Computed values

compound, space group, case, functional, remark, result
Ti5Nb5Mo2, C2/m, "vanadium substitutional on Nb (next to 2 Mo, 4 Nb and 8 Ti), 6.67% V-doped", r²SCAN, -, "near-Fermi-level density of states (DOS, window half-width ≈ 0.4 eV) 1.351 states/eV per atom"
Pd4Au2Ag, P1, "neutral Au vacancy (next to 2 Ag, 2 Au and 8 Pd), 28-atom cell", HSE, -, "near-Fermi-level density of states (DOS, window half-width ≈ 0.4 eV) 0.690 states/eV per atom"
magnesium acetylide, P42/mnm, "Cd substitutional on Mg, 1 out of 16", r²SCAN, -, substitution energy 2.06 eV
aluminum tetraoxycarbide, Cmc21, "S substitutional on O (site 2 of 3), 3.12% S-doped", r2SCAN-L, -, calculated largest spacing between adjacent energy levels near the Fermi level 3.075 eV; calculated energy gap between occupied and unoccupied states 3.075 eV
Sc2Au2Zn3, C2/m, "(100)-oriented surface, 13.2 Å thin film", r2SCAN+rVV10, -, γ_surf 1.62 J/m^2
InGaAl4Sb2As4, Cm, -, PET-OMAD-S (machine-learned potential), -, volume per atom 25.7 A^3/atom
GdPtSi, -, "film with its surfaces parallel to the (110) planes, thickness ≈ 7 Å, Pd substituted for the outermost Pt", HSE, -, electron work function 3.75 eV
Pd2AgSe4, Fd-3m, "neutral Se monovacancy, 56-atom supercell, elemental reference states", MACE-MPA-0 (machine-learned potential), -, formation enthalpy 1.11 eV
silver indium telluride, P-4m2, "neutral Te monovacancy, cell size N_atoms = 32", r²SCAN, -, average outward breathing displacement of the defect's nearest neighbours 0.047 angstrom; largest displacement magnitude among host-lattice atoms 0.688 angstrom
Pt4Ag, I4/m, -, r²SCAN, -, "near-Fermi-level density of states (DOS, window half-width ≈ 0.2 eV) 1.100 states/eV per atom"
C15 UIr2, -, "Zr substitutional on U, 1 out of 8", GGA-PBEsol, doubtful, net magnetic moment of the simulation cell (spin only) 7.385 Bohr magnetons
NiAsO4, I41md, -, HISS, -, magnetic moment per atom 0.17 μB per atom